formula, symmetry, method, result, lab value
ScMgBi₂, R3m, r²SCAN+rVV10, "electrons per atom (filled shells, Sc 3d) 1.8; band centre from the Fermi level (filled shells, Sc 3d) -1.78 eV; electrons per atom (filled shells, Bi 6s) 1.8; band centre from the Fermi level (filled shells, Bi 6s) -10.86 eV; electrons per atom (filled shells, Bi 6p) 4.1; band centre from the Fermi level (filled shells, Bi 6p) -2.41 eV", -
TlSbF₄, P2₁/c, DFT-r2SCAN, bulk modulus 20 GPa, -
Na₂Ge₂S₅, Cmcm, DFT-r2SCAN, energy above hull 7 meV/atom; cohesive energy 3.55 eV/atom; density 2.65 g/cm³, Na2Ge2S5 (orthorhombic): density 2.69 g/cm³
Ba₂CuBr₆, P2₁/c, r²SCAN+rVV10, formation energy -1.83 eV per atom, -
Ag₅Se₂F, Cm, DFT-r2SCAN, calculated band gap 0.00 eV, -
ScNbAs₂, R3m, DFT-r2SCAN, quadrupole coupling size (Nb) 34.2 MHz; highest NQR line (Nb) 5.70 MHz, -
Ba2PuTcO6, Fm-3m, DFT-r2SCAN, distance to the next valence band of its spin 0.03 eV, -
(O₂)PtF₆, R3̄, r²SCAN+rVV10, net magnetic moment 0.00 μB per atom, -
Cs2PuO2Cl4, C2/m, r²SCAN+U, energy above hull 0.0 meV/atom; density 4.21 g/cm³, -
K2Cd(O2)(SeO4)2, P-1, DFT-r2SCAN, electron mass (at 7° from the normal to the ab plane) 29 m_e; electron mass (at 11° from a) 49 m_e, -
C₉H₁₈B₁₀, P1̄, r²SCAN+rVV10, electron density of states mass 11 m_e; effective density of conduction states at 300 K 9.2e+20 per cm³; distance to the next conduction band 0.02 eV; hole mass 16 m_e; hole density of states mass 13 m_e; effective density of valence states at 300 K 1.1e+21 per cm³, -
YSbSe₃, P2₁/m, r²SCAN+rVV10, elastic constant (C44) 10.2 GPa; elastic constant (C55) 12.0 GPa; elastic constant (C66) 24.5 GPa; elastic constant (C15) 2.0 GPa; elastic constant (C25) -0.5 GPa; elastic constant (C35) -1.5 GPa, -